HSE06 predicts that Si4GeSn3 in R3m has a ΔHf of 0.19 eV per atom.
PET-OMAD-S (machine-learned potential) gives gamma-copper(I) iodide (at p = 2 GPa) a K0 of 58 GPa. Experimentally, CuI (F-43m) at ambient pressure has a bulk modulus of 35.5 GPa.
GW (G₀W₀@r²SCAN) predicts that TlInSeCl6 in I-4 (uniaxial [001] strain of -0.8%) has a calculated band gap of 3.73 eV.
PBEsol predicts that Cd2Mg2SSe3 in Amm2 has a ΔHf of -0.92 eV per atom.